CuGaO2 with Li impurities at 10^20.7 cm⁻³, obtained under growth conditions of T = 1100 °C, anion share 1 and Cu share 1 | Our DFT code (r²SCAN) | acceptor ionization energy: 0.452 eV | dopant chemical potential relative to saturation: 0.544 eV
Si: silicon with 1 B and 1 Sb added, and 4 Si removed, structure 1e22b5 | r2SCAN meta-GGA | E − E_initial: -2.12 eV
(10-10)-oriented CeAsH surface (P63/mmc) | r²SCAN+rVV10 | surface energy: 1.12 J m-2
CaCeBi2O6 (Pm) | r2SCAN meta-GGA | mean atomic volume: 17.7 Å³ per atom
BaPtI (R-3m) | the learned potential PET-MAD, at its own relaxed structure and not DFT's | volume V after geometry optimisation with a machine-learned force field: 36.79 Å³ per atom | MLIP formation energy (MLIP-relaxed structures): -1.351 eV atom⁻¹ | ΔE_MLIP vs. competing phases (all phases MLIP-relaxed): 141 meV per atom
CoNdSi2 (Cmcm) | r2SCAN meta-GGA | crystal density: 6.29 g/cc | decomposition energy ΔEd (compound minus competing phases): -24 meV per atom | DOS at the Fermi level: 0.47 per eV per atom
Mg5ZnO6 (P-3m1), ion: H, by: interstitial | the learned potential PET-MAD (on structures that it relaxed and DFT didn't) | MLIP-predicted Em(H_i): 0.62 eV
CaCsSb (P4/nmm), H interstitial (H_{i}) | the study of a defect (r²SCAN+rVV10, against HSE06's band edges) | ΔHf of the defect at EF = E_VBM + Eg/2 in its most favorable growth limit: 1.45 eV
three-coordinate oxygen vacancy neighboring scandium in the polar HfO2 polymorph at a relative chemical potential Δμ(O) of −2 eV | VASP (PBEsol, Makov-Payne) | thermal depth of the first trapped electron: 1.46 eV | relaxation energy (1st e⁻): 0.993 eV | EB: 0.926 eV
MgBiLiCl6 (P312) | r²SCAN+rVV10 | mean atomic volume: 23.9 Å³ per atom
Bi2O3 (I4/mmm) | r²SCAN+rVV10 | heat of formation: -1.06 eV atom⁻¹ [experimental value: Bi2O3 (P21/c): formation enthalpy = -577.4 kJ/mol (298 K)]
K3BaH5 (P-3m1) | r2SCAN meta-GGA | crystal density: 2.19 g/cc | decomposition energy ΔEd (compound minus competing phases): 24 meV per atom | cohesive energy Ec: 2.19 eV atom⁻¹
Cu4BaS3 (P4/mmm) | r2SCAN meta-GGA | heat of formation: -0.75 eV atom⁻¹
tsumgallite (gallium oxyhydroxide) | r2SCAN meta-GGA | crystal density: 5.20 g/cc | decomposition energy ΔEd (compound minus competing phases): -13 meV per atom | cohesive energy Ec: 4.44 eV atom⁻¹ [experimental value: density = 5.23 g/cm³ (orthorhombic, 298 K)]
LuOAt (P4/nmm) | DD-RSH-CAM with spin-orbit coupling | offset of the lowest direct gap above the band gap calculated with DD-RSH-CAM: 0.13 eV
Rb3FeO4 (Fmm2) | r²SCAN+U | maximum local magnetic moment: 2.32 Bohr magnetons | net magnetization: 0.00 T | energetic preference for ferromagnetism over the lowest-lying alternative ordering: -4 meV per magnetic atom